## gaseous Si(NMe2)2(OEt)⁺, cation of: bis(dimethylamido)(ethoxo)silicon
ωB97M-V//ωB97X-D3(BJ) results
ground state multiplicity M: 1

## low quartz (silicon dioxide), arsenic-zirconium pair (As_Si–Zr_Si), charge +1, atom: O with 1 As at 1.66 Å and 1 Zr at 2.02 Å, 1.7 Å from the defect
PBEsol ΔSCF on r2SCAN geometries results
remark: such values missed their lab check
change in oxygen 1s binding energy from its perfect-crystal value: 1.17 eV